| Compound | Space group | Case | Method | Remark | Result |
|---|---|---|---|---|---|
| 1T-niobium disulphide | P3̄m1 | at 1.5 GPa | DFT-PBEsol | - | electronic density of states near the Fermi level (within about 0.2 eV) 0.593 states/eV per atom; average Fermi velocity 4.539 10⁵ m/s |
| tetragonal Pd₈Li | I4/mmm | - | AM05 | - | electronic density of states near the Fermi level (within about 0.2 eV) 1.349 states/eV per atom |
| tetragonal Co₄MgIn₃ | P4/mmm | - | PBEsol+SOC | - | electronic density of states near the Fermi level (within about 0.2 eV) 0.591 states/eV per atom |
| cubic Cd₃PbTe₄ | Pm3̄m | - | vdW-DF2 | - | electronic density of states near the Fermi level (within about 0.2 eV) 0.512 states/eV per atom |
| Ta2ZnBr6 | C2/m | - | SOGGA | - | electronic density of states near the Fermi level (within about 0.2 eV) 0.269 states/eV per atom |
| Ti2SiN | R-3m | on the lattice of Ti2GeN | DFT-HSE06 | - | electronic density of states near the Fermi level (within about 0.2 eV) 0.532 states/eV per atom; average Fermi velocity 4.939 10⁵ m/s |
| hexagonal CdMg₅ | P6̄2m | - | BEEF-vdW | - | electronic density of states near the Fermi level (within about 0.2 eV) 0.376 states/eV per atom |
| cubic HfIrSn | F4̄3m | - | DFT-HSE06 | - | electronic density of states near the Fermi level (within about 0.2 eV) 0.951 states/eV per atom; average Fermi velocity 3.569 10⁵ m/s |
| NbSnS4 | P2/m | - | r²SCAN+D3(BJ) | - | electronic density of states near the Fermi level (within about 0.2 eV) 0.453 states/eV per atom |
| LiHf2Cl6 | P-31m | - | DFT (LDA) | - | electronic density of states near the Fermi level (within about 0.2 eV) 0.729 states/eV per atom |
| tetragonal YMn₂Ga₂ | P4/nmm | - | DFT-PBEsol | doubtful | electronic density of states near the Fermi level (within about 0.2 eV) 0.779 states/eV per atom |
| tetragonal CuSnSb₂ | I4̄2d | +1.5% biaxial strain in the (001) plane, other dimensions held | DFT-HSE06 | - | electronic density of states near the Fermi level (within about 0.2 eV) 0.475 states/eV per atom |